First-principles data

Calculations on SrAl2O(BO3)2 (space group R-3c) with DFT (r2SCAN) yield an n-type DOS effective mass of 0.54 m_e, a conduction-band effective DOS at 300 K of 1e+19 per cm³, an energy separation between the two lowest conduction bands of 0.54 eV, an effective hole mass of 12 m_e, a DOS effective mass m*_DOS (holes) of 17 m_e and an effective DOS N_v (T = 300 K) of 1.8e+21 per cm³. Calculations on NaIn3S5 (space group Pbam) with DFT (r2SCAN) yield an n-type DOS effective mass of 0.22 m_e, a conduction-band effective DOS at 300 K of 2.6e+18 per cm³, an energy separation between the two lowest conduction bands of 0.41 eV, an effective hole mass of 2.4 m_e, a DOS effective mass m*_DOS (holes) of 6.2 m_e and an effective DOS N_v (T = 300 K) of 3.9e+20 per cm³. Calculations on Li2UGeSe4 (space group P2/m) with DFT (r2SCAN) yield an n-type DOS effective mass of 4.3 m_e, a conduction-band effective DOS at 300 K of 2.2e+20 per cm³, an energy of the next same-spin conduction band above the lowest conduction band of 0.15 eV, an effective hole mass of 1.6 m_e, a DOS effective mass m*_DOS (holes) of 4.4 m_e and an effective DOS N_v (T = 300 K) of 2.3e+20 per cm³. With r2SCAN+rVV10, we obtain for K2Er2HfSe6 (space group C2/m) an n-type DOS effective mass of 1.0 m_e, a conduction-band effective DOS at 300 K of 2.7e+19 per cm³, an energy separation between the two lowest conduction bands of 0.33 eV, an effective hole mass of 0.63 m_e, a DOS effective mass m*_DOS (holes) of 1.3 m_e and an effective DOS N_v (T = 300 K) of 3.6e+19 per cm³. Calculations on Dy3BiO7 (space group Cmcm) with DFT (r2SCAN) yield an n-type DOS effective mass of 0.63 m_e, a conduction-band effective DOS at 300 K of 1.3e+19 per cm³, an energy separation between the two lowest conduction bands of 0.94 eV, an effective hole mass of 1.8 m_e, a DOS effective mass m*_DOS (holes) of 2.2 m_e and an effective DOS N_v (T = 300 K) of 8.1e+19 per cm³. With r2SCAN+rVV10, we obtain for BaYAuTe3 (space group P21/m) an n-type DOS effective mass of 0.47 m_e, a conduction-band effective DOS at 300 K of 8.1e+18 per cm³, an energy separation between the two lowest conduction bands of 0.28 eV, an effective hole mass of 0.52 m_e, a DOS effective mass m*_DOS (holes) of 0.81 m_e and an effective DOS N_v (T = 300 K) of 1.8e+19 per cm³. With r2SCAN+rVV10, we obtain for K4(O2)Br3 (space group C2/c) an n-type DOS effective mass of 18 m_e, a conduction-band effective DOS at 300 K of 1.9e+21 per cm³, an energy of the next same-spin conduction band above the lowest conduction band of 0.00 eV, an energy distance to the bottom of the conduction band of opposite spin of 2.34 eV, a DOS effective mass m*_DOS (holes) of 17 m_e and an effective DOS N_v (T = 300 K) of 1.7e+21 per cm³. With r2SCAN+U, we obtain for CaNi2TeO6 (space group R3) an n-type DOS effective mass of 0.39 m_e, a conduction-band effective DOS at 300 K of 6e+18 per cm³, an energy of the next same-spin conduction band above the lowest conduction band of 0.94 eV, an energy distance to the bottom of the conduction band of opposite spin of 0.02 eV, an effective hole mass of 13 m_e and a DOS effective mass m*_DOS (holes) of 17 m_e. Calculations on CsCo2PaO6 (space group Cmcm) with r2SCAN+U yield an n-type DOS effective mass of 10 m_e, a conduction-band effective DOS at 300 K of 8e+20 per cm³, an energy of the next same-spin conduction band above the lowest conduction band of 0.00 eV, an effective hole mass of 2.2 m_e, a DOS effective mass m*_DOS (holes) of 4.3 m_e and an effective DOS N_v (T = 300 K) of 2.2e+20 per cm³. Calculations on Li3InF6 (space group P2_1/c) with DFT (r2SCAN) yield an n-type DOS effective mass of 0.74 m_e, a conduction-band effective DOS at 300 K of 1.6e+19 per cm³, an energy separation between the two lowest conduction bands of 1.36 eV, an effective hole mass of 8.5 m_e, a DOS effective mass m*_DOS (holes) of 17 m_e and an effective DOS N_v (T = 300 K) of 1.8e+21 per cm³. With r2SCAN+rVV10, we obtain for Sr2ScGaTe5 (space group Cmc2_1) an n-type DOS effective mass of 0.75 m_e, a conduction-band effective DOS at 300 K of 1.6e+19 per cm³, an energy separation between the two lowest conduction bands of 0.23 eV, an effective hole mass of 0.95 m_e, a DOS effective mass m*_DOS (holes) of 1.6 m_e and an effective DOS N_v (T = 300 K) of 5.3e+19 per cm³. With r2SCAN+rVV10, we obtain for C14H13NO4S (space group P2_1) an n-type DOS effective mass of 6.1 m_e, a conduction-band effective DOS at 300 K of 3.8e+20 per cm³, an energy separation between the two lowest conduction bands of 0.00 eV, an effective hole mass of 3.3 m_e, a DOS effective mass m*_DOS (holes) of 9.7 m_e and an effective DOS N_v (T = 300 K) of 7.6e+20 per cm³.